## In solute at the (11-21)[1-100] symmetrical tilt grain boundary in hcp Ru, 0.84 nm² per solute atom
RPBE results
remark: the same calculation in r2SCAN missed its lab check
segregation energy from a substitutional site in bulk Ru (negative if bound) (most stable site): -0.51 eV